Si [Fd-3m, no. 227], Au substituting for Si at the interstitial-type Frank partial, Burgers vector 1/3⟨111⟩, line along ⟨110⟩, fault plane (111), core structure: 5/7 ring, with every atom fourfold, one defect per 15.4 Å of line / HSE06 on r²SCAN geometries (remark: the same calculation in r2SCAN missed its lab check) / binding energy to the dislocation (positive if they attract, Fermi level at mid-gap, charge -1 at the core and 0 in the bulk) 2.18 eV / binding energy to the dislocation (positive if they attract, charge -1) 2.28 eV